DFT results

Pb₃SeSnTe₃ (No. 99), Sb_Te defect (next to 6 Pb), 1 in every 12 substituted
functional: r2SCAN
cell length a: 4.518 Å
c-axis lattice parameter: 12.98 Å
mean dopant-site bond length (CN = 6): 3.145 Å
change in cell volume per atom: -0.716 %

CaYPt2 (Fm-3m), Au substituting for Pt, 1 in 16
functional: LDA
remark: doubtful: it includes the strain energy of another functional's geometry
substitutional energy: 0.50 eV

IrPtW₂ (No. 123), V_Pt⁰ defect, 36-atom host supercell
functional: PBEsol
electronic density of states near the Fermi level (within about 0.4 eV): 0.647 states/eV per atom

Co3Cu2Al2 (R3m)
functional: PBEsol
atomic volume: 11.9 Å^3/atom

Sc3AgAl3Ge2 (P-62m), (10-10) surface, 17.5 Å film
functional: r2SCAN
mean distance to the closest neighbouring atom: 2.670 Å
z_max − z_min of the slab's atomic positions: 16.26 Å
separation of the closest pair of atoms: 2.586 Å

AuSn (No. 123), (110)-oriented surface, t_film = 4.9 Å
functional: PBEsol+D3(BJ)
work function: 4.39 eV

CaMgSc₂Zn₄ (No. 166), (101̄0)-oriented surface, t_film = 5.4 Å
functional: r2SCAN+rVV10
electronic density of states near the Fermi level (within about 0.2 eV): 0.578 states/eV per atom

Rh3NiAl6 (P3m1), (11-20) surface, 6.2 Å film
functional: HSE06
electronic density of states near the Fermi level (within about 0.2 eV): 0.440 states/eV per atom

Co₂NiPd₃ (No. 8), Zn_Ni defect, 1 in every 6 substituted
functional: r2SCAN
remark: doubtful: the cells may differ in a second way, such as a distortion that only some of them made, so their differences needn't come from the stated change
substitutional energy: -0.80 eV

InGeTe3 (P-31m)
functional: PET-OMat-S+D3(BJ) (machine-learned potential)
remark: without LO-TO splitting
highest optical phonon frequency at Γ: 281 1/cm

Ga2SnBi2 (I4/mmm), Ag substituting for Bi, 1 in 10
functional: PBEsol
substitutional energy: 0.29 eV

C₂HfTa₃ (No. 164)
functional: r2SCAN-L
electronic density of states near the Fermi level (within about 0.4 eV): 0.494 states/eV per atom

Co3PdNi3 (R3), Zn substituting for Pd, 1 in 4
functional: r2SCAN
electronic density of states near the Fermi level (within about 0.4 eV): 0.935 states/eV per atom
near-EF spin polarization: -71.37 %
net μ_spin per cell: 31.18 Bohr magnetons
highest spin moment of any atom: 2.008 Bohr magnetons

RuCo2Ni2Al5 (Amm2)
functional: r2SCAN+rVV10
remark: doubtful: it includes the strain energy of another functional's geometry
heat of formation: -0.64 eV per atom

CaCuSb (No. 194), Sr_Ca defect, 1 in every 8 substituted
functional: PBEsol
substitutional energy: 0.00 eV

CoMnNiPd (No. 131)
functional: rVV10
electronic density of states near the Fermi level (within about 0.4 eV): 1.301 states/eV per atom
near-EF spin polarization: 5.81 %
highest spin moment of any atom: 2.975 Bohr magnetons